GaAl₃AsBi₃ (P3m1, No. 156), at the lattice parameters of GaAl₃AsSb₃ by PBEsol -> lowest optical phonon at the zone centre (negative if imaginary) 17.70 cm⁻¹
Al3BP3As (Pmm2), -0.75% biaxial strain in the (001) plane by r²SCAN -> lowest optical phonon at the zone centre (negative if imaginary) 98.62 cm⁻¹
CuAl2-type AgIn₂, -3% biaxial strain parallel to (001) by PET-MAD-S 1.6 (machine-learned potential) -> lowest optical phonon at the zone centre (negative if imaginary) 26.20 cm⁻¹
Ru₃Zn (P6̄m2, No. 187), (101̄0)-plane biaxial strain: +2%, cell clamped out of plane by r²SCAN -> lowest optical phonon at the zone centre (negative if imaginary) 84.63 cm⁻¹
Ti₄TaWAl₆ (C2/m, No. 12) by PBEsol -> lowest optical phonon at the zone centre (negative if imaginary) 64.48 cm⁻¹
LaLiSTe (R3̄m, No. 166) by PBEsol -> lowest optical phonon at the zone centre (negative if imaginary) 51.49 cm⁻¹, mean electronic relative permittivity 6.835, long-wavelength refractive index (mean over directions) 2.614, birefringence (extraordinary less ordinary index) -0.044
Sr₂Al₂O₅ (C2/m, No. 12) by r²SCAN -> lowest optical phonon at the zone centre (negative if imaginary) 105.9 cm⁻¹
CaZn₂PBr₃ (Pm, No. 6) by r²SCAN -> lowest optical phonon at the zone centre (negative if imaginary) 37.93 cm⁻¹